Relaxed structures from a DFT study of interstitial Li at the Ga core of the perfect 60° dislocation in GaP (F-43m)

They can include metastable forms and reference structures, such as a clean host or a free molecule. Learned potentials proposed many of the starting structures, and made any amorphous part.

The defect in the dipole's cell (Ga288LiP288, charge -3), relaxed in r2SCAN:
577
Lattice="18.2202 -18.9769 -0.8794 21.7806 18.9769 0.4988 0 0 15.4207" pbc="T T T"
P 23.796 -0.415 -0.225
P 22.09 -3.565 0.001
Ga 17.606 -2.762 -0.013
Ga 24.305 -2.749 0.006
P 20.049 -6.721 0.148
Ga 22.265 -5.928 0.126
P 15.457 -3.603 0.072
P 29.175 -3.259 0.119
P 19.89 -16.197 0.206
Ga 22.166 -15.405 0.201
P 22.311 -13.031 0.225
Ga 24.579 -12.267 0.238
P 24.621 -9.871 0.214
Ga 20.112 -9.085 0.208
Ga 26.875 -9.052 0.248
P 26.873 -6.634 0.181
Ga 15.621 -5.951 0.208
Ga 29.128 -5.705 0.228
Ga 15.518 -15.414 0.254
P 15.66 -13.053 0.313
Ga 17.868 -12.245 0.253
P 17.899 -9.884 0.252
P 10.658 -0.664 0.266
Ga 13.511 -9.122 0.37
P 13.458 -6.792 0.368
Ga 11.177 -2.935 0.388
Ga 31.717 -2.571 0.384
P 32.515 -0.307 0.422
P 11.317 -9.895 0.495
Ga 9.096 -6.144 0.594
P 6.877 -6.805 0.701
P 9.088 -3.851 0.712
P 39.005 -0.416 0.66
Ga 34.761 0.379 0.67
P 35.097 2.756 0.801
Ga 4.983 -2.751 0.851
Ga 30.909 3.733 0.934
Ga 33.104 6.767 0.942
P 5.534 -0.431 1.045
Ga 7.876 0.3 1.048
Ga 1.247 0.43 1.03
Ga 29.25 0.723 0.975
P 30.901 6.053 1.007
P 8.497 2.634 1.112
Ga 28.665 9.85 1.132
P 28.738 3.01 1.192
Ga 10.914 3.327 1.236
P 10.882 5.782 1.213
Ga 26.513 6.768 1.238
P 13.128 9.094 1.227
P 26.457 9.108 1.241
P 24.338 5.934 1.324
Ga 13.126 6.671 1.282
P 19.868 9.085 1.336
Ga 15.382 9.898 1.289
Ga 22.088 9.884 1.318
P 15.438 12.291 1.273
P 22.14 12.251 1.343
Ga 17.712 13.052 1.343
Ga 24.354 13.076 1.307
P 15.617 2.735 1.415
Ga 17.836 3.549 1.447
Ga 24.499 3.573 1.384
P 17.689 5.922 1.362
Ga 19.912 6.715 1.365
P 17.916 15.42 1.391
P 24.532 15.432 1.384
Ga 20.213 16.23 1.417
P 13.852 -0.509 1.5
P 22.324 2.754 1.471
P 27.228 -0.289 1.639
Ga 16 0.374 1.595
P 20.512 -0.414 1.685
Ga 22.693 0.4 1.679
P 18.74 -3.569 1.936
Ga 20.928 -2.762 1.9
P 25.569 -3.493 1.961
Ga 14.334 -2.81 1.98
Ga 27.828 -2.582 1.964
Ga 18.804 -15.398 2.137
P 21.24 -9.867 2.136
Ga 23.48 -9.076 2.131
P 16.73 -6.743 2.135
P 23.44 -6.698 2.065
Ga 18.919 -5.929 2.067
Ga 25.678 -5.867 2.084
P 16.57 -16.219 2.169
P 18.961 -13.034 2.173
Ga 21.197 -12.238 2.152
P 27.995 -9.903 2.195
Ga 16.794 -9.097 2.184
P 30.258 -6.596 2.188
Ga 14.579 -12.255 2.251
P 14.602 -9.909 2.279
Ga 12.357 -6.038 2.311
Ga 32.551 -5.863 2.318
P 12.246 -3.717 2.295
P 32.733 -3.489 2.346
Ga 31.311 0.624 2.314
Ga 10.211 -9.174 2.445
P 10.189 -6.864 2.497
Ga 35.076 -2.74 2.455
P 35.714 -0.431 2.606
Ga 37.953 0.408 2.58
Ga 5.839 -5.981 2.652
Ga 8.137 -2.975 2.679
Ga 34.067 3.601 2.742
P 5.927 -3.639 2.754
P 31.879 2.885 2.84
P 34.164 5.944 2.835
P 8.758 -0.707 3.001
P 2.251 -0.397 2.958
Ga 4.528 0.412 2.979
P 5.031 2.754 3.007
Ga 7.375 3.481 3.036
Ga 29.801 6.775 2.974
P 29.77 9.1 3.033
P 7.472 5.88 3.053
P 27.612 6.009 3.15
Ga 9.754 6.643 3.12
Ga 12.005 9.952 3.13
P 12.172 2.618 3.201
Ga 27.72 3.663 3.197
P 14.301 5.897 3.233
P 16.512 9.095 3.231
P 23.18 9.088 3.237
Ga 25.372 9.917 3.167
P 25.402 12.26 3.216
Ga 12.614 0.245 3.32
P 25.589 2.789 3.325
Ga 14.408 3.505 3.303
P 21.033 5.926 3.298
Ga 16.541 6.711 3.275
Ga 23.235 6.724 3.253
Ga 18.755 9.879 3.261
P 18.814 12.251 3.274
Ga 21.058 13.049 3.28
P 21.259 15.413 3.342
Ga 23.51 16.245 3.329
P 18.999 2.758 3.397
Ga 21.198 3.56 3.38
Ga 26.081 0.464 3.543
P 17.174 -0.422 3.567
P 23.893 -0.392 3.619
Ga 19.349 0.398 3.566
P 22.113 -3.553 3.85
Ga 17.601 -2.764 3.84
Ga 24.337 -2.735 3.849
P 15.454 -3.608 3.925
P 20.056 -6.717 4
P 26.873 -6.632 4.035
Ga 22.275 -5.919 3.975
P 29.169 -3.272 3.978
P 19.871 -16.202 4.058
Ga 15.493 -15.424 4.102
Ga 22.154 -15.408 4.055
P 22.304 -13.034 4.079
Ga 17.858 -12.25 4.105
Ga 24.575 -12.267 4.093
P 17.898 -9.887 4.105
P 24.62 -9.871 4.068
Ga 20.112 -9.083 4.06
Ga 26.874 -9.049 4.102
Ga 15.618 -5.957 4.061
Ga 29.129 -5.713 4.083
P 10.658 -0.661 4.121
P 15.647 -13.061 4.164
Ga 13.507 -9.135 4.221
P 13.455 -6.802 4.22
Ga 11.178 -2.931 4.243
P 11.316 -9.922 4.344
Ga 31.638 -2.609 4.253
P 32.315 -0.323 4.272
Ga 9.097 -6.139 4.45
P 38.94 -0.416 4.517
Ga 34.585 0.408 4.466
P 6.88 -6.804 4.553
P 9.09 -3.849 4.566
Ga 4.979 -2.755 4.708
P 35.06 2.752 4.656
Ga 30.873 3.721 4.828
Ga 33.098 6.731 4.786
P 5.533 -0.435 4.91
Ga 7.876 0.299 4.908
Ga 1.203 0.427 4.884
P 30.886 6.042 4.883
P 8.498 2.634 4.968
Ga 28.668 9.85 4.983
Ga 10.914 3.329 5.091
P 10.882 5.785 5.068
Ga 13.126 6.676 5.136
Ga 26.492 6.82 5.053
P 13.127 9.101 5.081
P 26.449 9.144 5.075
P 15.442 12.284 5.144
P 28.734 2.933 5.156
P 17.691 5.928 5.219
P 24.338 5.935 5.173
Ga 19.915 6.718 5.222
P 19.867 9.09 5.194
Ga 15.384 9.896 5.152
Ga 22.09 9.884 5.173
P 22.136 12.251 5.202
Ga 17.714 13.047 5.208
Ga 24.355 13.063 5.166
P 24.527 15.422 5.245
P 15.622 2.736 5.269
P 22.319 2.756 5.318
Ga 17.841 3.553 5.301
Ga 24.495 3.57 5.254
P 17.92 15.41 5.268
Ga 20.204 16.223 5.282
P 13.855 -0.508 5.355
P 20.51 -0.415 5.516
P 27.17 -0.347 5.534
Ga 16.005 0.375 5.451
Ga 22.691 0.401 5.493
Ga 20.93 -2.762 5.745
P 18.741 -3.569 5.786
P 25.556 -3.509 5.82
Ga 14.336 -2.809 5.834
Ga 27.817 -2.617 5.827
P 23.432 -6.706 5.919
Ga 18.919 -5.929 5.918
Ga 25.668 -5.879 5.939
P 16.541 -16.227 6.021
Ga 18.784 -15.405 5.988
P 18.949 -13.04 6.027
Ga 21.188 -12.244 6.005
P 21.234 -9.873 5.99
P 27.993 -9.903 6.049
Ga 16.793 -9.097 6.037
Ga 23.474 -9.082 5.984
P 16.731 -6.743 5.987
Ga 14.581 -12.253 6.105
P 14.602 -9.909 6.133
P 30.252 -6.595 6.05
P 12.248 -3.716 6.148
Ga 12.36 -6.038 6.163
Ga 32.543 -5.859 6.183
P 32.705 -3.483 6.216
Ga 29.044 0.808 6.205
Ga 10.218 -9.174 6.292
P 10.194 -6.864 6.349
Ga 35.042 -2.734 6.309
Ga 31.399 0.575 6.268
P 35.571 -0.407 6.433
Ga 37.854 0.407 6.427
Ga 5.842 -5.987 6.505
Ga 8.14 -2.976 6.533
P 5.931 -3.644 6.606
Ga 34.068 3.611 6.611
P 31.896 2.876 6.715
P 34.167 5.949 6.694
P 2.215 -0.394 6.812
Ga 4.508 0.411 6.833
Ga 29.796 6.795 6.836
P 8.766 -0.709 6.854
P 5.023 2.752 6.858
Ga 7.372 3.48 6.889
P 7.469 5.879 6.906
P 29.774 9.117 6.892
Ga 27.646 3.856 6.999
P 27.565 6.153 6.987
Ga 9.752 6.642 6.974
Ga 25.381 9.896 7.035
Ga 12.003 9.952 6.987
P 12.174 2.617 7.055
P 14.302 5.897 7.086
Ga 16.541 6.714 7.133
Ga 23.244 6.723 7.107
P 16.51 9.101 7.096
P 23.183 9.084 7.092
Ga 18.754 9.883 7.123
P 25.409 12.243 7.075
P 18.809 12.258 7.144
Ga 21.055 13.051 7.14
Ga 12.616 0.244 7.174
P 25.595 2.775 7.177
Ga 14.41 3.505 7.156
Ga 21.203 3.555 7.236
P 21.041 5.922 7.152
P 21.248 15.417 7.211
Ga 23.5 16.245 7.187
P 19.003 2.756 7.251
P 17.186 -0.42 7.42
Ga 19.366 0.398 7.417
Ga 25.942 0.394 7.396
P 23.774 -0.415 7.469
P 22.091 -3.567 7.701
Ga 17.607 -2.763 7.693
Ga 24.305 -2.745 7.695
Ga 22.262 -5.929 7.828
P 15.458 -3.604 7.779
P 29.146 -3.271 7.847
P 19.864 -16.204 7.905
Ga 22.15 -15.41 7.905
P 22.302 -13.036 7.931
Ga 24.573 -12.271 7.946
P 24.617 -9.875 7.922
Ga 20.107 -9.088 7.915
P 20.046 -6.724 7.854
P 26.865 -6.639 7.891
Ga 15.621 -5.953 7.915
Ga 29.117 -5.718 7.947
Ga 15.495 -15.421 7.965
P 15.644 -13.061 8.021
Ga 17.855 -12.251 7.962
P 17.893 -9.889 7.96
Ga 26.871 -9.057 7.958
P 10.663 -0.663 7.977
Ga 13.512 -9.127 8.075
P 13.459 -6.796 8.075
Ga 11.18 -2.934 8.098
Ga 31.614 -2.61 8.133
P 11.321 -9.907 8.199
Ga 9.099 -6.143 8.303
P 32.26 -0.318 8.337
P 6.88 -6.803 8.411
P 9.091 -3.851 8.421
P 38.86 -0.397 8.374
Ga 34.556 0.409 8.391
P 35.064 2.748 8.521
Ga 4.986 -2.756 8.557
Ga 33.105 6.752 8.64
Ga 1.16 0.429 8.738
Ga 28.892 0.923 8.666
Ga 30.895 3.744 8.695
P 30.898 6.063 8.741
P 5.54 -0.437 8.751
Ga 7.881 0.298 8.756
P 8.498 2.633 8.82
Ga 28.666 9.853 8.844
P 28.668 3.198 8.946
Ga 10.916 3.327 8.944
P 10.882 5.782 8.921
P 13.128 9.096 8.934
P 24.337 5.932 9.037
Ga 13.127 6.672 8.99
Ga 26.5 6.795 8.972
P 19.871 9.082 9.044
P 26.453 9.127 8.962
Ga 15.378 9.909 9.016
Ga 22.093 9.879 9.026
P 15.424 12.311 9.022
Ga 24.36 13.064 9.014
P 15.621 2.734 9.123
Ga 24.501 3.569 9.097
P 17.693 5.921 9.071
Ga 19.917 6.712 9.073
P 22.144 12.245 9.05
Ga 17.7 13.066 9.075
P 17.88 15.443 9.141
P 24.537 15.421 9.089
Ga 20.179 16.234 9.146
P 13.857 -0.509 9.209
P 22.323 2.755 9.182
Ga 17.84 3.547 9.154
Ga 16.007 0.374 9.303
P 20.502 -0.417 9.39
P 27.078 -0.317 9.393
Ga 22.679 0.4 9.381
P 18.739 -3.57 9.643
Ga 20.927 -2.764 9.603
P 25.526 -3.51 9.665
Ga 14.337 -2.81 9.689
Ga 27.757 -2.599 9.665
Ga 18.803 -15.399 9.841
P 21.233 -9.872 9.844
Ga 23.471 -9.086 9.838
P 16.729 -6.743 9.843
P 23.422 -6.709 9.772
Ga 18.918 -5.93 9.774
Ga 25.655 -5.887 9.789
P 16.562 -16.206 9.882
P 18.957 -13.033 9.881
Ga 21.193 -12.243 9.858
P 27.989 -9.914 9.904
Ga 16.792 -9.098 9.893
P 30.241 -6.614 9.907
Ga 14.572 -12.259 9.963
P 14.598 -9.911 9.988
Ga 12.36 -6.039 10.019
P 12.248 -3.717 10.004
Ga 10.214 -9.175 10.148
Ga 32.522 -5.837 10.075
Ga 30.805 0.683 10.074
P 10.192 -6.865 10.205
P 32.619 -3.419 10.156
Ga 35.037 -2.71 10.211
Ga 37.842 0.433 10.331
Ga 5.842 -5.98 10.361
Ga 8.142 -2.975 10.388
P 35.501 -0.341 10.425
P 5.932 -3.639 10.461
Ga 34.06 3.583 10.474
P 34.152 5.933 10.545
P 2.236 -0.398 10.634
P 31.871 2.797 10.582
P 8.766 -0.708 10.708
Ga 4.521 0.41 10.669
P 5.024 2.752 10.708
Ga 7.372 3.477 10.741
Ga 29.792 6.79 10.696
P 29.769 9.112 10.749
P 7.467 5.874 10.76
Ga 9.751 6.635 10.827
Ga 12.003 9.937 10.839
Li 32.965 -0.597 10.896
P 12.173 2.616 10.91
P 14.302 5.895 10.941
P 27.593 6.052 10.898
P 16.515 9.09 10.943
P 23.182 9.086 10.948
Ga 25.372 9.919 10.891
P 25.405 12.26 10.931
Ga 12.618 0.244 11.028
Ga 14.41 3.503 11.012
Ga 27.692 3.714 10.967
P 21.034 5.923 11.009
Ga 16.543 6.705 10.984
Ga 23.236 6.722 10.965
Ga 18.759 9.874 10.97
P 18.821 12.246 10.983
Ga 21.065 13.044 10.985
P 21.267 15.409 11.043
Ga 23.515 16.24 11.03
P 18.998 2.754 11.107
P 25.576 2.797 11.056
Ga 21.197 3.557 11.091
P 17.175 -0.423 11.279
P 23.831 -0.397 11.345
Ga 19.35 0.396 11.278
Ga 25.998 0.461 11.293
P 15.455 -3.607 11.636
P 22.098 -3.556 11.56
Ga 17.604 -2.765 11.55
Ga 24.312 -2.735 11.561
P 20.055 -6.711 11.71
P 26.81 -6.7 11.747
Ga 22.27 -5.92 11.687
P 28.959 -3.449 11.69
P 19.877 -16.2 11.76
Ga 22.156 -15.412 11.759
Ga 15.591 -15.329 11.827
P 22.299 -13.041 11.786
Ga 24.566 -12.284 11.802
Ga 17.89 -12.213 11.817
P 17.911 -9.861 11.816
P 24.599 -9.897 11.778
Ga 20.122 -9.072 11.771
Ga 26.846 -9.096 11.813
Ga 15.619 -5.956 11.771
Ga 29.043 -5.835 11.798
P 10.663 -0.661 11.832
P 15.687 -12.993 11.88
Ga 13.507 -9.133 11.93
P 13.456 -6.801 11.93
Ga 11.18 -2.932 11.954
Ga 31.232 -2.695 12.048
P 11.315 -9.917 12.052
Ga 9.099 -6.139 12.159
P 38.965 -0.417 12.185
P 6.879 -6.797 12.266
P 9.091 -3.848 12.277
P 30.792 -0.368 12.253
Ga 4.985 -2.753 12.414
P 35.183 2.929 12.398
Ga 34.652 0.677 12.518
Ga 30.896 3.719 12.522
Ga 33.097 6.737 12.494
P 5.535 -0.433 12.603
Ga 7.879 0.298 12.61
Ga 1.223 0.43 12.564
P 30.887 6.038 12.591
P 8.496 2.633 12.675
Ga 28.664 9.86 12.697
P 28.791 2.845 12.838
Ga 10.914 3.326 12.799
P 10.88 5.781 12.777
Ga 13.125 6.67 12.846
Ga 26.487 6.827 12.801
P 13.126 9.093 12.791
P 26.447 9.15 12.808
P 17.692 5.921 12.927
P 24.332 5.941 12.894
Ga 19.915 6.713 12.931
P 19.871 9.083 12.9
Ga 15.383 9.888 12.86
Ga 22.092 9.881 12.882
P 22.143 12.248 12.907
P 15.447 12.279 12.855
Ga 17.721 13.041 12.912
Ga 24.359 13.067 12.876
P 24.535 15.425 12.948
P 15.62 2.734 12.98
P 22.309 2.756 13.038
Ga 17.84 3.547 13.011
Ga 24.479 3.578 12.973
P 17.938 15.407 12.965
Ga 20.225 16.222 12.982
P 13.855 -0.509 13.067
P 20.5 -0.416 13.243
Ga 16.004 0.373 13.163
Ga 22.675 0.402 13.227
P 27.11 -0.354 13.258
P 18.741 -3.566 13.5
P 25.511 -3.53 13.539
Ga 14.336 -2.81 13.545
Ga 20.929 -2.762 13.462
P 23.418 -6.714 13.633
Ga 18.923 -5.924 13.632
Ga 27.744 -2.642 13.57
Ga 32.421 0.619 13.647
P 16.596 -16.206 13.737
Ga 18.822 -15.394 13.706
P 18.966 -13.029 13.738
Ga 21.199 -12.24 13.718
P 21.235 -9.871 13.702
Ga 23.471 -9.088 13.698
P 16.734 -6.733 13.701
Ga 25.651 -5.898 13.659
Ga 14.604 -12.223 13.826
P 14.61 -9.885 13.848
P 27.991 -9.912 13.761
Ga 16.803 -9.083 13.751
P 30.248 -6.611 13.756
Ga 29.155 0.64 13.8
Ga 12.359 -6.04 13.875
Ga 32.541 -5.844 13.872
P 12.248 -3.718 13.86
P 32.689 -3.45 13.851
Ga 10.215 -9.176 14.003
Ga 35.089 -2.707 13.994
P 10.192 -6.866 14.059
Ga 38.028 0.415 14.148
Ga 5.84 -5.981 14.219
Ga 8.138 -2.976 14.244
P 35.83 -0.423 14.177
P 5.928 -3.638 14.318
Ga 34.112 3.698 14.339
P 31.963 2.871 14.372
P 34.182 6.014 14.418
P 2.241 -0.39 14.498
Ga 4.524 0.413 14.53
Ga 29.793 6.794 14.538
P 8.76 -0.708 14.565
P 5.028 2.754 14.566
Ga 7.373 3.478 14.599
P 7.469 5.876 14.617
P 29.769 9.114 14.599
Ga 27.696 3.749 14.702
P 27.589 6.067 14.693
Ga 9.752 6.637 14.686
Ga 12.004 9.941 14.701
P 12.17 2.616 14.766
P 14.3 5.894 14.797
Ga 16.541 6.704 14.84
Ga 23.236 6.728 14.823
P 16.514 9.088 14.797
P 23.18 9.09 14.806
Ga 18.757 9.874 14.826
Ga 25.376 9.908 14.755
P 18.821 12.246 14.84
P 25.405 12.253 14.791
Ga 21.063 13.047 14.843
Ga 12.613 0.243 14.885
P 25.593 2.776 14.888
Ga 14.407 3.502 14.867
P 21.035 5.924 14.867
P 21.269 15.412 14.905
Ga 23.516 16.251 14.889
P 18.998 2.756 14.966
Ga 21.195 3.557 14.952
P 17.181 -0.42 15.137
Ga 19.36 0.398 15.139
Ga 25.954 0.41 15.141
